Ti₃SiC₂ (space group P6₃/mmc, hexagonal), cobalt interstitial (Coᵢ) by optB86b-vdW on r2SCAN geometries (remark: not checked against measurements) → E_sol(Co) vs. bulk Co 0.53 eV
Ta (space group P42/mnm), interstitial Si by PBEsol on r2SCAN geometries (remark: not checked against measurements) → E_sol(Si) vs. bulk Si 1.01 eV
extra Mg atom in PSG with P:Si = 1:8, +2 charge state, Fermi level at the middle of the gap, averaged over supercells using the most stable site in each by HSE06 on r2SCAN geometries (remark: not checked against measurements; the glass is a bond-switching model) → solution energy relative to an isolated Mg atom -2.48 eV
hydrogenated amorphous SiCN with 21 atomic percent hydrogen (simulated as Si₄₆N₃₂C₂₆H₂₈), one H2 molecule, guest in the most stable position of one cell, its centre 2.42 Å from the nearest atom of the empty glass, nearest guest–host pair H–H at 2.38 Å by r2SCAN on r2SCAN+rVV10 geometries (remark: not checked against measurements; the glass is a bond-switching model; for the intact gas, which may also react with the glass) → solution energy (relative to the free gas, negative if bound) -0.05 eV
Si₄O₅N₂ in the amorphous state, one NH3 molecule, lowest-energy solute site in one amorphous cell, centred 2.43 Å from the nearest atom of the solute-free host, minimum solute–host separation r(N–Si) = 1.84 Å by PBE0-D3(BJ) on r2SCAN+rVV10 geometries (remark: not checked against measurements; a learned potential made the glass; bonds of the glass change) → solution energy (relative to the free gas, negative if bound) -2.00 eV
hydrogenated amorphous silicon carbide (SiC:H) with 42% H (modelled as Si40C44H60), one CO2 molecule, at one cell's lowest site, centred 2.87 Å from the nearest atom of the undisturbed glass, closest contact O to H 2.44 Å by PBE0-D3(BJ) on r2SCAN+rVV10 geometries (remark: not checked against measurements; the glass is a bond-switching model; for the intact gas, which may also react with the glass) → solution energy (relative to the free gas, negative if bound) -0.40 eV
methyl-terminated OSG (SiCOH) with Me/Si ≈ 0.33 (Si₃₀C₁₀O₅₅H₃₀ cell), one Ne atom, lowest-energy solute site in one amorphous cell, centred 3.03 Å from the nearest atom of the solute-free host, minimum solute–host separation r(Ne–O) = 3.04 Å by r2SCAN+rVV10 (remark: not checked against measurements; the glass is a bond-switching model) → solution energy (relative to the free gas, negative if bound) -0.14 eV, solution-energy zero-point correction ΔE_ZPE 0.01 eV
borophosphosilicate glass (Si₂₈B₆P₄O₇₅, B:P:Si = 3:2:14), one NH3 molecule, lowest-energy solute site in one amorphous cell, centred 2.18 Å from the nearest atom of the solute-free host, minimum solute–host separation r(N–B) = 1.67 Å by rev-vdW-DF2 on r2SCAN+rVV10 geometries (remark: not checked against measurements; the glass is a bond-switching model) → solution energy (relative to the free gas, negative if bound) -0.99 eV
one excess Ru atom in hydrogenated a-SiCN at 39 at.% H, +2 charge state, Fermi level at the middle of the gap, averaged over supercells using the most stable site in each by r²SCAN (remark: not checked against measurements; the glass is a bond-switching model; the glass settled further in some cells) → incorporation energy with respect to bulk Ru 4.70 eV, solution energy relative to an isolated Ru atom -1.57 eV
added Cu atom in borophosphosilicate glass, 3 B + 2 P per 14 Si, +1 charge state, Fermi level at the middle of the gap, averaged over supercells using the most stable site in each by PBEsol on r2SCAN geometries (remark: not checked against measurements; the glass is a bond-switching model) → incorporation energy with respect to bulk Cu 1.34 eV, solution energy relative to an isolated Cu atom -2.73 eV
NiAl (space group Pm-3m), Mn on Al's site, rich limits set by the pure elements or spontaneous vacancies, ignoring other compounds by optB86b-vdW on r2SCAN geometries (remark: not checked against measurements) → solution energy of Mn under Ni-rich conditions, relative to bulk Mn -0.12 eV, solution energy of Mn under Al-rich conditions, relative to bulk Mn 0.94 eV
TiSi₂ (space group Fddd, orthorhombic), lithium interstitial (Liᵢ) by r²SCAN (remark: not checked against measurements) → E_sol(Li) vs. bulk Li 2.46 eV